Calculated properties

Calculations on electrons in ordered Hg0.5Zn0.5Se0.5S0.5 in No. 160 with HSE06+SOC yield a thermoelectric power at 300 K and a carrier density of 1e+18 cm⁻³ of -212 μV/K and a thermoelectric power at 300 K and a carrier density of 1e+19 cm⁻³ of -71 μV/K.

Calculations on electrons in BiInS2 in No. 12 with HSE06+SOC yield a thermoelectric power at 300 K and a carrier density of 1e+18 cm⁻³ of 15 μV/K, a thermoelectric power at 300 K and a carrier density of 1e+19 cm⁻³ of 15 μV/K, a thermoelectric power at 300 K and a carrier density of 1e+20 cm⁻³ of 12 μV/K and a thermoelectric power at 300 K and a carrier density of 1e+21 cm⁻³ of -38 μV/K.

With HSE06+SOC, we obtain for holes in ordered Cs0.5Li0.5NH2SO3 in No. 2 (remark: The holes are so heavy that they may hop rather than move in bands, which the calculation assumes) a thermoelectric power at 300 K and a carrier density of 1e+18 cm⁻³ of 714 μV/K, a thermoelectric power at 300 K and a carrier density of 1e+19 cm⁻³ of 516 μV/K, a thermoelectric power at 300 K and a carrier density of 1e+20 cm⁻³ of 317 μV/K and a thermoelectric power at 300 K and a carrier density of 1e+21 cm⁻³ of 118 μV/K.

With r²SCAN+SOC, we obtain for electrons in SrGa2Sb2O7 in No. 155 a thermoelectric power at 300 K and a carrier density of 1e+18 cm⁻³ of -612 μV/K, a thermoelectric power at 300 K and a carrier density of 1e+19 cm⁻³ of -414 μV/K, a thermoelectric power at 300 K and a carrier density of 1e+20 cm⁻³ of -216 μV/K and a thermoelectric power at 300 K and a carrier density of 1e+21 cm⁻³ of -47 μV/K.

Calculations on electrons in ordered In1.5Ga0.5O3 in No. 206 with r²SCAN+SOC yield a thermoelectric power at 300 K and a carrier density of 1e+18 cm⁻³ of -296 μV/K, a thermoelectric power at 300 K and a carrier density of 1e+19 cm⁻³ of -122 μV/K and a thermoelectric power at 300 K and a carrier density of 1e+20 cm⁻³ of -32 μV/K.

Calculations on electrons in AgC3N2H6S in No. 2 with r²SCAN+SOC yield a thermoelectric power at 300 K and a carrier density of 1e+18 cm⁻³ of -531 μV/K, a thermoelectric power at 300 K and a carrier density of 1e+19 cm⁻³ of -334 μV/K, a thermoelectric power at 300 K and a carrier density of 1e+20 cm⁻³ of -151 μV/K and a thermoelectric power at 300 K and a carrier density of 1e+21 cm⁻³ of -38 μV/K.

Calculations on electrons in Li3BP2O8 in P-1 with HSE06+SOC yield a thermoelectric power at 300 K and a carrier density of 1e+18 cm⁻³ of -431 μV/K, a thermoelectric power at 300 K and a carrier density of 1e+19 cm⁻³ of -238 μV/K and a thermoelectric power at 300 K and a carrier density of 1e+20 cm⁻³ of -83 μV/K.

Calculations on electrons in La3WO6(BO3) in No. 173 with HSE06+SOC yield a thermoelectric power at 300 K and a carrier density of 1e+18 cm⁻³ of -668 μV/K, a thermoelectric power at 300 K and a carrier density of 1e+19 cm⁻³ of -469 μV/K, a thermoelectric power at 300 K and a carrier density of 1e+20 cm⁻³ of -272 μV/K and a thermoelectric power at 300 K and a carrier density of 1e+21 cm⁻³ of -87 μV/K.

Calculations on holes in tellurium(IV) oxide in No. 46 with r²SCAN+SOC yield a thermoelectric power at 300 K and a carrier density of 1e+18 cm⁻³ of 679 μV/K, a thermoelectric power at 300 K and a carrier density of 1e+19 cm⁻³ of 481 μV/K, a thermoelectric power at 300 K and a carrier density of 1e+20 cm⁻³ of 286 μV/K and a thermoelectric power at 300 K and a carrier density of 1e+21 cm⁻³ of 115 μV/K.

Calculations on holes in hexagonal diamond elemental silicon in No. 194 with r²SCAN+SOC (remark: The undoped crystal's own electrons and holes change the coefficient by 10 μV/K or more up to 10¹⁸ per cm³ at 600 K and up to 10¹⁹ at 900 K, and the second set's often at heavier doping and lower temperature too. Those values, of which some even have their sign reversed, hang on the gap, and on giving electrons and holes the same relaxation time. r2SCAN usually makes a gap too narrow. HSE06 gives these bands a gap of 0.95 eV) yield a thermoelectric power at 300 K and a carrier density of 1e+18 cm⁻³ of 426 μV/K, a thermoelectric power at 300 K and a carrier density of 1e+19 cm⁻³ of 239 μV/K and a thermoelectric power at 300 K and a carrier density of 1e+20 cm⁻³ of 88 μV/K.

With HSE06+SOC, we obtain for electrons in NaY(PO4)F in No. 12 a thermoelectric power at 300 K and a carrier density of 1e+18 cm⁻³ of -407 μV/K, a thermoelectric power at 300 K and a carrier density of 1e+19 cm⁻³ of -216 μV/K and a thermoelectric power at 300 K and a carrier density of 1e+20 cm⁻³ of -72 μV/K.

With HSE06+SOC, we obtain for holes in LiGaRh4O8 in F-43m a thermoelectric power at 300 K and a carrier density of 1e+18 cm⁻³ of 739 μV/K, a thermoelectric power at 300 K and a carrier density of 1e+19 cm⁻³ of 541 μV/K, a thermoelectric power at 300 K and a carrier density of 1e+20 cm⁻³ of 346 μV/K and a thermoelectric power at 300 K and a carrier density of 1e+21 cm⁻³ of 168 μV/K.

With HSE06+SOC, we obtain for electrons in glaserite-type K3LuV2O8 a thermoelectric power at 300 K and a carrier density of 1e+18 cm⁻³ of -597 μV/K, a thermoelectric power at 300 K and a carrier density of 1e+19 cm⁻³ of -400 μV/K, a thermoelectric power at 300 K and a carrier density of 1e+20 cm⁻³ of -218 μV/K and a thermoelectric power at 300 K and a carrier density of 1e+21 cm⁻³ of -82 μV/K.

Calculations on holes in Ag3Hg2In3Te8 in No. 81 with HSE06+SOC yield a thermoelectric power at 300 K and a carrier density of 1e+18 cm⁻³ of 429 μV/K, a thermoelectric power at 300 K and a carrier density of 1e+19 cm⁻³ of 242 μV/K, a thermoelectric power at 300 K and a carrier density of 1e+20 cm⁻³ of 92 μV/K and a thermoelectric power at 300 K and a carrier density of 1e+21 cm⁻³ of 29 μV/K.

Calculations on holes in Y2ZnS4 in No. 62 with HSE06+SOC yield a thermoelectric power at 300 K and a carrier density of 1e+18 cm⁻³ of 493 μV/K, a thermoelectric power at 300 K and a carrier density of 1e+19 cm⁻³ of 302 μV/K, a thermoelectric power at 300 K and a carrier density of 1e+20 cm⁻³ of 145 μV/K and a thermoelectric power at 300 K and a carrier density of 1e+21 cm⁻³ of 43 μV/K.

Calculations on holes in Ag2AuAsS4 in I-4 with HSE06+SOC yield a thermoelectric power at 300 K and a carrier density of 1e+18 cm⁻³ of 482 μV/K, a thermoelectric power at 300 K and a carrier density of 1e+19 cm⁻³ of 302 μV/K, a thermoelectric power at 300 K and a carrier density of 1e+20 cm⁻³ of 199 μV/K and a thermoelectric power at 300 K and a carrier density of 1e+21 cm⁻³ of 112 μV/K.